First-principles data

1. Be3W (No. 166): r2SCAN energy of the cheapest swap of two unlike atoms 5.39 eV
2. Ag2CdGeS4 (No. 33): HSE06 energy of the cheapest swap of two unlike atoms 0.20 eV
3. Ge2P3SbZn2 (No. 5): r2SCAN+rVV10 energy of the cheapest swap of two unlike atoms 0.89 eV
4. Ba5Mg4Au4 (I4/m): r2SCAN energy of the cheapest swap of two unlike atoms 0.36 eV
5. BiSb3Se6 (No. 11): r2SCAN energy of the cheapest swap of two unlike atoms -0.08 eV
6. Ga2Mn (No. 2), elements: metals: r2SCAN energy of the cheapest swap of two unlike atoms 0.72 eV
7. Hg2P3SbSn2 (No. 5), elements: metals: r2SCAN+rVV10 energy of the cheapest swap of two unlike atoms 0.63 eV
8. GeMn2V (No. 225): r2SCAN energy of the cheapest swap of two unlike atoms 0.43 eV
9. KCuZnTe2 (Pnma): r2SCAN energy of the cheapest swap of two unlike atoms 0.11 eV
10. Pt2HgPo3 (P-3m1): r2SCAN energy of the cheapest swap of two unlike atoms 0.99 eV
11. Mn2ZnN (Cmcm): r2SCAN energy of the cheapest swap of two unlike atoms 1.63 eV
12. Ag2AlBSe4 (I-4): r2SCAN energy of the cheapest swap of two unlike atoms 0.30 eV
13. Gd2LuNi9 (No. 160), elements: metals: r2SCAN energy of the cheapest swap of two unlike atoms -0.11 eV
14. Ir3Ni (No. 139): r2SCAN+rVV10 energy of the cheapest swap of two unlike atoms -0.07 eV
15. Cu2MgS2Se2Si (No. 5): r2SCAN energy of the cheapest swap of two unlike atoms 0.36 eV
16. As3O8Tl (No. 147): HSE06 energy of the cheapest swap of two unlike atoms 3.60 eV